Calculated properties

HSE06 on r2SCAN geometries run on low-density amorphous InGaZnO₄ (5.24 g/cm³), Ga atom (bonded to 4 O; 3.73 Å from the defect) at an O vacancy (charge 0; the missing O was bonded to 2 In and 2 Zn; nearest metals In at 2.1 Å, In at 2.1 Å, Zn at 2.5 Å, Zn at 2.6 Å and Ga at 3.7 Å) (remark: such values missed their lab check; a learned potential made the glass; includes a lasting rearrangement of the glass) finished: NQCC C_Q for Ga-71 = 6.7 MHz